Simulation summary

mBEEF gives orthorhombic In2ZnSc(001) surface (space group Cmcm, #63) (t_film = 5.0 Å) a work function φ of 3.96 eV. GGA-PBEsol gives cubic PtYbSb(110) surface (space group F-43m, #216) (t_film = 6.9 Å) a work function φ of 3.77 eV.